Computed values

r2SCAN predicts that rhombohedral GaRu4Ti3 (R-3m) has an elastic constant (C11) of 368 GPa, an elastic constant (C12) of 154 GPa, an elastic constant (C13) of 169 GPa, an elastic constant (C33) of 357 GPa, an elastic constant (C44) of 113 GPa and an elastic constant (C14) of 14.5 GPa. r2SCAN predicts that rhombohedral Cr3MgS8V (R3m) has an elastic constant (C11) of 114 GPa, an elastic constant (C12) of 49.1 GPa, an elastic constant (C13) of 38.2 GPa, an elastic constant (C33) of 114 GPa, an elastic constant (C44) of 29.0 GPa and an elastic constant (C14) of 7.9 GPa. r2SCAN gives monoclinic CuScSe3Sr (P2_1/m) an elastic constant (C11) of 73.9 GPa, an elastic constant (C12) of 32.5 GPa, an elastic constant (C13) of 41.0 GPa, an elastic constant (C22) of 122 GPa, an elastic constant (C23) of 29.5 GPa and an elastic constant (C33) of 95.1 GPa. r2SCAN gives triclinic K2Mg(H2P2O7)2·2H2O (P-1) an elastic constant (C24) of 4.2 GPa, an elastic constant (C25) of 3.5 GPa, an elastic constant (C26) of 0.0 GPa, an elastic constant (C34) of 6.3 GPa, an elastic constant (C35) of 4.9 GPa and an elastic constant (C36) of 0.3 GPa. r2SCAN gives Sc4SnC2Se (P-6m2) an elastic constant (C11) of 218 GPa, an elastic constant (C12) of 63.4 GPa, an elastic constant (C13) of 48.9 GPa, an elastic constant (C33) of 219 GPa and an elastic constant (C44) of 69.7 GPa. r2SCAN predicts that monoclinic Ga2Ni4Y3 (C2/m) has an elastic constant (C44) of 60.9 GPa, an elastic constant (C55) of 27.7 GPa, an elastic constant (C66) of 29.5 GPa, an elastic constant (C15) of -8.8 GPa, an elastic constant (C25) of 2.9 GPa and an elastic constant (C35) of 10.8 GPa. r2SCAN predicts that SrLaIr4Ge4 (P4/mmm) has an elastic constant (C11) of 251 GPa, an elastic constant (C12) of 95.1 GPa, an elastic constant (C13) of 71.9 GPa, an elastic constant (C33) of 158 GPa, an elastic constant (C44) of 80.6 GPa and an elastic constant (C66) of 106 GPa. r2SCAN predicts that orthorhombic AgLa4NSi (Cmcm) has an elastic constant (C44) of 17.4 GPa, an elastic constant (C55) of 44.1 GPa and an elastic constant (C66) of 14.3 GPa. r2SCAN predicts that monoclinic C5NZr6 (C2/m) has an elastic constant (C44) of 186 GPa, an elastic constant (C55) of 186 GPa, an elastic constant (C66) of 182 GPa, an elastic constant (C15) of -6.2 GPa, an elastic constant (C25) of 6.2 GPa and an elastic constant (C35) of 0.0 GPa. r2SCAN+rVV10 predicts that Ge2O3(SO4) (Pmn21) has an elastic constant (C11) of 126 GPa, an elastic constant (C12) of 8.1 GPa, an elastic constant (C13) of 51.3 GPa, an elastic constant (C22) of 14.7 GPa, an elastic constant (C23) of 7.5 GPa and an elastic constant (C33) of 62.8 GPa. r2SCAN+rVV10 predicts that monoclinic C9H17NO6 (P2_1) has an elastic constant (C46) of -2.9 GPa. r2SCAN gives triclinic Ga2S3TeZn (P1) an elastic constant (C45) of -2.5 GPa, an elastic constant (C46) of 1.2 GPa and an elastic constant (C56) of 2.7 GPa.